Hf2TaC3 in Pnma, interstitial Ga by r2SCAN meta-GGA -> Ga-induced change in net cell magnetic moment (one atom added) 0.00 μ_B
MgZr4N5 in I4/m, interstitial Ga by r2SCAN meta-GGA -> Ga-induced change in net cell magnetic moment (one atom added) 0.00 μ_B
D88 Zr5Si3, Ga in an interstitial position by r2SCAN meta-GGA -> Ga-induced change in net cell magnetic moment (one atom added) 0.00 μ_B